[r2SCAN+rVV10] YNi2Al2(100) in I4/mmm, slab thickness = 3.9 Å: density of states within about 0.2 eV of the Fermi energy = 1.011 states/eV per atom
[PET-OMAD-S (machine-learned potential)] Ti4Ru5Si in P4/mmm: cell volume per atom = 14 A^3/atom